Computed values

| compound | symmetry | system | method | remark | effective mass of electrons [m₀] |
|---|---|---|---|---|---|
| Ga3Al3As5P | Cm | - | PBE+D3(BJ) | - | 0.09 |
| Mg2Cd2HgTeSe4 | C2 | - | r2SCAN | - | 0.14 |
| SiGe2N4 | P21/m | - | PBEsol | - | 0.34 |
| Sn2SeS3 | P-3m1 | sheet, 3 layers | LDA | - | 0.36 |
| SrCaZnWO6 | Pc | - | LDA | doubtful | 2.06 |
| CsPbBr2Cl | P4/mmm | - | LDA | - | 0.22 |
| ZrSnSi2O8 | P1 | - | PBE | - | 1.04 |
| MnInV2O8 | C2/m | - | PBE | - | 6.90 |
| Bi2SeSI2 | Pmc21 | - | GLLB-SC | - | 0.39 |
| alpha-molybdenum trioxide | Pnma | - | PBEsol | - | 0.90 |
| Sn2BiSb3Te8 | Pm | - | GLLB-SC | - | 0.12 |
| WMo2S3Se3 | Cm | - | r2SCAN+rVV10 | doubtful | 0.55 |
| SnGe3S6Se2 | P1 | - | r2SCAN | - | 0.48 |
| Be3ZnSTeSe2 | Cm | - | PBE | - | 0.30 |
| Sn2GeS2Se4 | Cm | - | r2SCAN+D3(BJ) | - | 0.30 |
| SnHfSiO6 | P2 | - | RPBE | - | 1.03 |
| SnGe2Si21 | Cm | - | GFN1-xTB (tight binding) | - | 0.37 |
| Hf4PtS8Se2 | Cm | - | PBE | - | 0.90 |
| LiAgTa2O6 | R32 | - | LDA | - | 0.61 |
| Ge8S4TeSe3 | Cm | - | LDA | - | 0.30 |
| In2SeS | P3m1 | sheet, 4 layers | PBE+D3(BJ) | - | 0.17 |
| LuScGe2O7 | C2 | - | PBEsol | - | 0.45 |
| Zn5SeTe4 | I-4 | - | PBE | - | 0.09 |
| Al5InP4As2 | Cm | - | PBE | doubtful | 0.34 |
| BaPbZr2O6 | P4/mmm | - | PBEsol | doubtful | 0.70 |
| alpha-platinum dioxide | P-3m1 | free-standing 2D crystal, thickness of 2 layers | LDA | - | 1.00 |
| LiCuAgTeS3I | P1 | - | PBE+D3 | - | 0.40 |
| In6Se5S | Cm | free-standing 2D crystal, thickness of 2 layers | r2SCAN+rVV10 | - | 0.18 |
| 2H-cadmium iodide | P-3m1 | free-standing 2D crystal, layer number N = 1 | PBE+D3(BJ) | - | 0.47 |
| GeBi2Te4 | R-3m | - | rVV10 | - | 0.12 |
| InAl2P2As | Imm2 | - | PBE | - | 0.34 |
| monoclinic InGaO3 | - | - | TPSS | - | 0.18 |